Simulation summary

At the DFT-PBEsol level, CdZnBe₂O₄ in No. 6 (-1.5% [100] uniaxial strain) shows a strain-induced change in total energy of 1.378 meV per atom and a uniaxial stress (+ tensile, − compressive) of -2.632 GPa.
At the DFT-r2SCAN level, Ga₃InZn₂O₈ in No. 166 (remark: doubtful) shows a directionally averaged hole effective mass (harmonic mean) of 1.921 m0.
According to DFT-PBEsol, CoAgAsCl in No. 160 has a ρ_calc of 6.797 g/cm³, a mean NN distance of 2.365 Å, an a-axis length of 3.232 Å, a c of 22.46 Å and a mean distance between the cobalt site and the 6 closest atoms of 2.364 Å.
At the DFT-PBEsol level, a two-dimensional crystal of tungsten telluride (WTe₂) shows an electron affinity of 3.52 eV.
At the HSE06@PBE level, ZnMgNBr in No. 160 (at 0.5 GPa) shows a theoretical energy band gap of 2.47 eV.
According to DFT-HSE06, AlSc₂YN₄ in No. 166 has a theoretical energy band gap of 1.15 eV.
At the PET-OMat-S (machine-learned potential) level, ZrSiC₂ in No. 160 (biaxial ε∥ = +1.5%, (0001) plane) shows a frequency of the lowest Γ-point optical mode (negative values denote imaginary frequencies) of 142.4 cm^-1.
According to DFT-PBEsol, NbZr₂HfO₈ in No. 25 has an a-axis length of 3.561 Å, a b-axis lattice constant of 3.562 Å, a c of 10.22 Å, a ρ_calc of 7.457 g/cm³, a mean NN distance of 2.058 Å and a minimum first-shell distance around Hf of 2.057 Å.